Calculated properties

CrF3(01-12) surface at its five-coordinated site, reaction Cr* + 3 F* + 2 Ga(NMe2)3(g) → Cr vacancy + CrF(NMe2)2(g) + 2 GaF(NMe2)2(g) at a top Cr atom (originally bonded to 5 F), surface area of 1.27 nm² per cell; RPBE//r²SCAN+rVV10 (remark: r2SCAN+rVV10 missed its lab check on which materials etch; includes a rearrangement of the surface); ΔE_overall per atom removed 2.28 eV
Ge dangling bond back-bonded to three Si atoms near the SiO2/relaxed Si0.75Ge0.25(001) interface, 0.5 Å into the Si0.75Ge0.25 from interface 2, total charge 0, reaction: Ge• + HF → Ge-F + H; r2SCAN (remark: one path at one site in one model; the released atom ends up bonded, not free; the products have a lower arrangement; not checked against measurements); reverse reaction barrier 1.28 eV; ΔE_rxn -0.02 eV
gas-phase formation of Ti(OH)2Cl2 and HCl from Ti(OH)Cl3 and H2O by protonolysis; transition-state theory with Eckart tunneling on r²SCAN-D4//ωB97X-D3(BJ) (remark: the same calculation in ωB97M-V missed its lab check on rates); log10(k∞/cm³ molecule⁻¹ s⁻¹) at 100 °C -17.7; log10(k∞/cm³ molecule⁻¹ s⁻¹) at 200 °C -16.9; log10(k∞/cm³ molecule⁻¹ s⁻¹) at 300 °C -16.4; log10(k∞/cm³ molecule⁻¹ s⁻¹) at 400 °C -15.9
amorphous SiO2 surface with 4.1 OH groups per nm², band of the umbrella of CH3 bonded to Si (2 modes per cell) at the reacting site after the step O-H* + SiMe3(NEt2) → O-SiMe2(NEt2)* + CH4, in-plane cell area of 1.5 nm²; rev-vdW-DF2 (remark: not checked against measurements; one small patch, and a learned potential made the glass; the product may have lower forms); infrared intensity per cell for polarization perpendicular to the surface 19 km/mol
amorphous In-Zn oxide (In:Zn = 5:1), O atom (neighbours Zn at 1.88 Å (which has 4 O), In at 2.02 Å (5 O), In at 2.08 Å (6 O); 3.49 Å from the defect) at an O vacancy (charge +2; the missing O was bonded to 4 In; nearest metals In at 2.3 Å, In at 2.7 Å, In at 2.7 Å, In at 2.9 Å and In at 3.5 Å); r²SCAN ΔSCF (remark: not checked against measurements; a learned potential made the glass; includes a lasting rearrangement of the glass; without the cell's charged background, about 0.2 eV higher per unit of positive charge); O 1s core-level binding energy shift relative to the O average in the defect-free film -0.06 eV
clean (100)-oriented TiN surface, Ti atom (in C9H21O3Ti; bonded to 3 O, and to N of the surface) of the adsorbed product of the step Ti(OiPr)4 → Ti(OiPr)3* + OiPr*, surface coverage 0.86 nm⁻²; PBEsol ΔSCF on r²SCAN+rVV10 geometries (remark: its lab check passed, but had no case like this; not fully relaxed in its magnetic state; its calibration, in a metal, may not carry over; the product may have lower forms; less sure for a transition metal in a compound); Ti 2p3/2 BE (vs. EF, one-point calibration to experiment) 454.80 eV
ditantalum carbide (Ta2C) (#164), point defect Mg_i; r2SCAN; Mg Bader charge 1.37 e; local magnetic moment on Mg 0 Bohr magnetons; V_rel 17.8 Å³; nearest Mg–Ta separation 2.39 Å; nearest Mg–C separation 2.45 Å
the aqueous equilibrium [Hg(NH2OH)(H2O)5]²⁺ + NH2OH ⇌ [Hg(NH2OH)2(H2O)2]²⁺ + 3 H2O, ligand, in any protonation state: hydroxylamine; ωB97M-V/SMD//B3LYP-D4 with 12 explicit outer waters (remark: this method missed its lab check; the method's mean absolute error on like measurements is 2.5 log units); common logarithm of the equilibrium binding constant at 25 °C 3.9; ΔG°_rxn(25 °C) -22.1 kJ/mol
disilicon dinitride oxide (Si2N2O) (#36), point defect Co_Si, charge -2, spin 3/2, about C1 symmetry, nucleus: Co with 1 O at 1.87 Å and 3 N at 1.95 to 1.96 Å, part of the defect and with the most spin; HSE06; spin-up minus spin-down electron count in the atom's Voronoi cell 2.666 electrons; integrated s spin density inside the atomic PAW sphere 0.010 electrons; PAW-sphere p spin population of the atom 0.066 electrons; d-orbital spin population in the atom's PAW sphere 2.542 electrons
ruthenium monoaluminide (RuAl) (#221), point defect Hf_Al, chemical potentials bounded by the elemental phases or spontaneous vacancy formation, competing compounds not considered; optB86b-vdW on r²SCAN geometries (remark: not checked against measurements); solution energy of Hf under Ru-rich conditions, relative to bulk Hf -1.58 eV; solution energy of Hf under Al-rich conditions, relative to bulk Hf -0.32 eV
gas-phase formation of Sc(CH3O)3 and HBr from Sc(CH3O)2Br and CH3OH by protonolysis; CCSD(T)//ωB97X-D3(BJ) (remark: the same calculation in ωB97M-V missed its lab check on transition metals' reaction enthalpies); ΔrH(298 K) 47.0 kJ/mol
beta-Ga2O3 (C2/m), Al on Ga's site next to Ca on Ga's site, charge +1, spin 1, on the Ga site with 6 O at a mean 2.00 Å and the Ga site with 6 O at a mean 2.00 Å, about C1 symmetry, nucleus: Ga with 4 O at 1.80 to 1.90 Å, 1.9 Å from the atom with the most spin; r²SCAN on HSE06 geometries (remark: the isotropic part lacks core polarization; in a test radical the isotropic part was over 25% off the all-electron value); isotropic hyperfine parameter a(⁶⁹Ga) -38.6 MHz; Ga-69 dipolar hyperfine constant A_dip (A∥ = A_iso + 2A_dip) 0.82 MHz